Computed values

PBEsol run on Al1 Zr1 (space group No. 63), complex formed by a missing aluminum atom and interstitial carbon, in a hole beside the vacant site (remark: not checked against measurements) finished: formation energy relative to that of off-center C on Al's site = 0.01 eV, relative formation energy of C (most stable site = 0) under extreme Zr-rich conditions, at which a native defect forms at no energy cost = 1.59 eV, relative formation energy of C (most stable site = 0) under extreme Al-rich conditions, at which a native defect forms at no energy cost = 2.73 eV, defect formation energy relative to the lowest-energy C site, with chemical potentials halfway between their extremes = 2.16 eV